Calculated properties

1. NiGa2 [Fm-3m]: DFT (r2SCAN) mean atomic volume 15 Å³/atom
2. HfMo₁₅C₈ [P1]: DFT (r2SCAN) formation energy from the elements -0.2 eV/atom
3. Sn4Ir3O14 [Cmmm]: DFT (r2SCAN) formation energy from the elements -1.4 eV/atom
4. Zr2VW2ReO16 [P-1]: G₀W₀@r2SCAN bandgap calculated with G0W0 4.17 eV
5. Na₂SrTh₂N₄ [R3̄m]: hybrid DFT (HSE06) computed min. direct gap 2.50 eV, computed band gap including spin-orbit coupling 2.19 eV
6. high-pressure clinoenstatite (MgSiO₃) [C2/c], (010) surface plane: DFT (r2SCAN) ionisation energy 7.2 eV
7. NiMnF8 [P2/c], (010) surface: r2SCAN+rVV10 semilocal ionization energy 10.16 eV, electron affinity χ from a semilocal functional 8.99 eV
8. TaGaAl₂(112) slab [I4/mmm]: DFT (r2SCAN) surface energy per unit area 1.7 J/m²